Calculated properties

| compound | case | theory | remark | result |
|---|---|---|---|---|
| HO2⁻ (O-O intact) cleavage of the Ti-N bond of TiF3-NH2 in aqueous solution, a cluster model of the oxidised surface of Ti nitride | 3 additional explicit water molecules, 1 M etchant, pathway in which the metal first binds the incoming group | ωB97M-V/SMD//B3LYP-D4 | this method missed its lab check; the change with temperature is unreliable; the metal has fewer neighbors than in many solids, so may react far more easily than its film; the metal may hold too few waters; ωB97M-V's barriers on metals are below measured ones | ΔG‡(80 °C, largest rise from reactants or any earlier minimum) 38.8 kJ mol⁻¹; log₁₀(k_TST/s⁻¹) per bond (80 °C, [etchant] = 1 M) 7.1 |
| aqueous cleavage of the Si-O bond of Si(OH)3-OPO(OH)2 (a cluster model of phosphosilicate glass) by two HF | 3 more waters included explicitly, 1 mol dm⁻³ etchant with its components already associated, proceeds associatively | ωB97M-V/SMD//B3LYP-D4 | this method missed its lab check; the change with temperature is unreliable | ΔG‡(80 °C, largest rise from reactants or any earlier minimum) 38.6 kJ mol⁻¹; log10 of the per-bond transition state theory rate in s⁻¹ at 80 °C with 1 M preformed etchant complex 7.2 |
| aqueous cleavage of the Si-N bond of Si(OSi(OH)3)(OH)2-NHSiH3 (a cluster model of nitride with silica on it) by HF with HCl | 3 more waters included explicitly, 1 mol dm⁻³ etchant with its components already associated, proceeds associatively | ωB97M-V/SMD//B3LYP-D4 | this method missed its lab check; the change with temperature is unreliable; ωB97M-V's Si-N barriers are far below those from measured etch rates | ΔG‡(80 °C, largest rise from reactants or any earlier minimum) 23.4 kJ mol⁻¹; log10 of the per-bond transition state theory rate in s⁻¹ at 80 °C with 1 M preformed etchant complex 9.4 |
| the aqueous cleavage of the Si-Si bond of SiF3-SiH2F (a cluster model of silicon) by OH⁻ | 3 further explicit waters, etchant at 1 mol/L, associative path | ωB97M-V/SMD//B3LYP-D4 | this method missed its lab check; the change with temperature is unreliable | ΔG‡(80 °C, largest rise from reactants or any earlier minimum) 76.9 kJ mol⁻¹; log₁₀(k_TST/s⁻¹) per bond (80 °C, [etchant] = 1 M) 1.5 |